DFT results

At the DFT-HSE06 level, Ni6Pd2Sn3Sb [Pmm2] shows a formation energy from the elements of -0.18 eV/atom. According to DFT-HSE06, majindeite (Mg₂Mo₃O₈) (remark: doubtful: the cell's symmetry or starting geometry may have kept it from a lower structure) has a formation energy from the elements of -2.20 eV/atom. At the DFT-HSE06 level, CuIn2Sb2 [P21/c] (remark: doubtful: it includes the strain energy of another functional's geometry) shows a formation energy from the elements of 0.00 eV/atom. According to DFT-r2SCAN, LaPdGaAl [R3m] has a formation energy from the elements of -0.77 eV/atom. According to DFT-HSE06, Sc₃In₃TiSe₈ [R-3m] has a formation energy from the elements of -1.33 eV/atom. According to DFT-r2SCAN, Ga₂B₃P₅ [Cm] has a formation energy from the elements of -0.32 eV/atom. At the DFT-PBEsol level, Cs3KTe2Cl8I4 [P-4m2] shows a formation energy from the elements of -1.23 eV/atom. At the DFT-PBEsol level, MgZn₃S₂TeSe [Pm] shows a formation energy from the elements of -0.76 eV/atom.